Computed values

Calculations on rhombohedral S7O6F30 (space group R-3, No. 148) with r²SCAN yield a calculated smallest direct gap of 3.891 eV.
With HSE12, we obtain for α-germanium monotelluride (space group R3m, No. 160) a calculated smallest direct gap of 1.123 eV.
With N12-SX, we obtain for trigonal CsRbCaFeH6 (space group P3m1, No. 156) a calculated smallest direct gap of 2.275 eV.
Calculations on triclinic C6H8I4Hg2N2 (space group P-1, No. 2) (pressure: 2 GPa) with HSE06+D3 yield a calculated smallest direct gap of 2.976 eV.
With HSE06, we obtain for trigonal K6OSe2 (space group P-3m1, No. 164) a calculated smallest direct gap of 2.706 eV and a median energy of the optical transitions of 6.646 eV.
With DD-RSH-CAM, we obtain for monoclinic C20H8N2S4 (space group P2_1/c, No. 14) (pressure: 2 GPa) a calculated smallest direct gap of 3.377 eV.
Calculations on monoclinic C5H4F2OS2 (space group C2/c, No. 15) with rVV10 yield a calculated smallest direct gap of 3.095 eV.
Calculations on rhombohedral Pb3Mg2Se5 (space group R-3m, No. 166) ((11-20) biaxial strain, ε = +2%) with optB88-vdW yield a calculated smallest direct gap of 0.739 eV.
With HSE12s, we obtain for orthorhombic ordered Hf0.5Ti0.5GeO4 (space group Imm2, No. 44) (+1.5% biaxial strain in (001), no Poisson relaxation) a calculated smallest direct gap of 3.763 eV.
Calculations on tetragonal ordered Mg0.4Zn0.6S (space group I-4m2, No. 119) (in the Mg2Cd3S5 lattice) with HSE06 yield a calculated smallest direct gap of 2.982 eV.
Calculations on vacancy-ordered double perovskite cesium hexabromotellurate (space group Fm-3m, No. 225) with DD-r2SCANH yield a calculated smallest direct gap of 3.898 eV.
With SG4, we obtain for AgZnNbO4 (space group I-4) (+1.5% biaxial strain in the (001) plane) a calculated smallest direct gap of 2.570 eV.
With r²SCAN, we obtain for HgMg2SeTe2 (space group C222) a calculated smallest direct gap of 0.822 eV.
Calculations on monoclinic ordered In0.25Al0.75As0.5P0.5 (space group Pm, No. 6) with PBEsol yield a calculated smallest direct gap of 1.435 eV.
With vdW-DF2, we obtain for OCl2 (space group I41/amd) (at 0.5 GPa) a calculated smallest direct gap of 0.574 eV.
Calculations on In5GaSe6 (space group Cm) (+2% biaxial strain in the (001) plane) with HSE06+D3 yield a calculated smallest direct gap of 0.851 eV, an energy relative to the unstrained cell of 6.075 meV/atom and a mean in-plane stress, positive in tension of 1.627 GPa.
With HSEsol, we obtain for monoclinic Pb3As2O8 (space group C2/m, No. 12) (in the Pb3P2O8 lattice) a calculated smallest direct gap of 4.509 eV.
With HSE06, we obtain for rhombohedral GaAl2B2As5 (space group R3m, No. 160) a calculated smallest direct gap of 1.113 eV.
With rVV10, we obtain for orthorhombic C4H10N2O2 (space group Pnma, No. 62) (+1.6% biaxial strain in (100), no Poisson relaxation) a calculated smallest direct gap of 4.126 eV.
With HSE06, we obtain for PbAs2O6 (space group P-31m) (on the lattice of PbV2O6) a calculated smallest direct gap of 3.758 eV and a hole mass (harmonic mean over directions) of 0.593 m_e.
With PBEsol, we obtain for 2H-silver aluminum oxide ((11-20) biaxial strain, ε = +2.4%) a calculated smallest direct gap of 2.165 eV.
Calculations on tetragonal tungstic oxide (space group P4/nmm, No. 129) (+2.25% shear deformation between [001] and [100]) with HSE06 yield a calculated smallest direct gap of 1.730 eV, an energy relative to the unstrained cell of 1.394 meV/atom and a shear stress of 1.415 GPa. Measurements on unstrained WO3 (P21/c) find a smallest direct gap of 3.5 eV (direct optical gap, photoelectrochemical).
Calculations on tetragonal Hg3WN4 (space group I-42m, No. 121) (under uniaxial strain of -1% in the [001] direction) with HSE06 yield a calculated smallest direct gap of 1.531 eV.
Calculations on C6N6O3 (space group P21/c) with HSE06+D3(BJ) yield a calculated smallest direct gap of 5.214 eV.